First-principles data

crystal; theory; base-10 logarithm of the selectivity for oxide
dimethylsilyldimethylamine (DMSDMA) at 150 °C; B3LYP-D3(BJ) saddle energies with OrbMol vibrations in transition-state theory; 9.42
SiMe3(N(CC(F)(F)F)CC(F)(F)F), 220 °C; B3LYP-D3(BJ) energies with OrbMol vibrations in transition-state theory; 6.42
SiMe3(N(CC(C)(F)F)C(C)C(F)(F)F), 300 °C; B3LYP-D3(BJ) saddle energies with OrbMol vibrations in transition-state theory; 8.87
Ge(tBu)Cl2(NMe2), 200 °C; B3LYP-D3(BJ) saddle energies with OrbMol vibrations in transition-state theory; 2.19
BCl2(OMe), 150 °C; B3LYP-D3(BJ) energies with OrbMol vibrations in transition-state theory; -6.38
Me2Si(NMe2)2 at 200 °C; B3LYP-D3(BJ) energies with OrbMol vibrations in transition-state theory; 10.3
GeH2Me(OMe), 250 °C; B3LYP-D3(BJ) saddle energies with OrbMol vibrations in transition-state theory; 2.48
3DMAS at 100 °C; B3LYP-D3(BJ) saddle energies with OrbMol vibrations in transition-state theory; 9.89
tetrakis(dimethylamido)titanium(IV) at 250 °C; B3LYP-D3(BJ) energies with OrbMol vibrations in transition-state theory; 8.23
SnEt3(NMe2), 350 °C; B3LYP-D3(BJ) saddle energies with OrbMol vibrations in transition-state theory; 6.78
GeH2Cl2 at a temperature of 200 °C; B3LYP-D3(BJ) saddle energies with OrbMol vibrations in transition-state theory; -5.75
dimethoxydimethylgermane at 200 °C; B3LYP-D3(BJ) saddle energies with OrbMol vibrations in transition-state theory; 2.74